Computed values

(001)-oriented FeZn$_2$ surface [Cmcm], t$_{film}$ = 6.3 Å / HSE06 / density of states within about 0.2 eV of the Fermi energy 0.332 states/eV per atom / maximum spin magnetic moment on a single atom 3.240 μB
(11-20)-oriented Ba$_2$PtPdGa$_6$ surface [R-3m], t$_{film}$ = 13.1 Å / optPBE-vdW (remark: doubtful: the cells may differ in a second way, such as a distortion that only some of them made, so their differences needn't come from the stated change) / density of states within about 0.2 eV of the Fermi energy 0.374 states/eV per atom
(010)-oriented Ca$_6$AuZn$_5$ surface [Cmmm], t$_{film}$ = 15.3 Å / HSE06 / density of states within about 0.2 eV of the Fermi energy 0.600 states/eV per atom
(001)-oriented HfTa$_5$W$_6$ surface [Immm], t$_{film}$ = 6.8 Å / LDA / density of states within about 0.2 eV of the Fermi energy 1.001 states/eV per atom
AlB$_2$, (10-11) thin film, roughly 10 Å in thickness, outermost Al sites occupied by Mn / PBEsol / density of states within about 0.2 eV of the Fermi energy 0.296 states/eV per atom / spin polarisation in the vicinity of the Fermi level -28.88 % / maximum spin magnetic moment on a single atom 2.939 μB
(10-10)-oriented Hf$_2$Zr$_7$ surface [P-62m], t$_{film}$ = 14.9 Å / r²SCAN+SOC / density of states within about 0.2 eV of the Fermi energy 1.261 states/eV per atom
(11-20)-oriented CoPt$_2$Ni surface [R-3m], t$_{film}$ = 12.0 Å / r²SCAN+rVV10 / density of states within about 0.2 eV of the Fermi energy 0.855 states/eV per atom / spin polarisation in the vicinity of the Fermi level -65.97 % / maximum spin magnetic moment on a single atom 2.229 μB
(110)-oriented SnPtGe surface [F-43m], t$_{film}$ = 8.8 Å / r2SCAN / density of states within about 0.2 eV of the Fermi energy 0.306 states/eV per atom
Ca$_6$AuSb$_2$, (10-10) thin film, thickness: approx. 14 Å, indexing: ordered cell / rev-vdW-DF2 / density of states within about 0.2 eV of the Fermi energy 0.380 states/eV per atom
(101)-oriented Ni$_3$InAl$_2$ surface [P4/mmm], t$_{film}$ = 11.1 Å / r2SCAN / density of states within about 0.2 eV of the Fermi energy 0.488 states/eV per atom
(001)-oriented IrCo$_4$ surface [I4/mmm], t$_{film}$ = 8.5 Å / r2SCAN / density of states within about 0.2 eV of the Fermi energy 0.814 states/eV per atom / spin polarisation in the vicinity of the Fermi level -40.84 % / maximum spin magnetic moment on a single atom 2.008 μB
(001)-oriented Ag$_4$Cu surface [P4/nmm], t$_{film}$ = 19.1 Å / AM05 / density of states within about 0.2 eV of the Fermi energy 0.280 states/eV per atom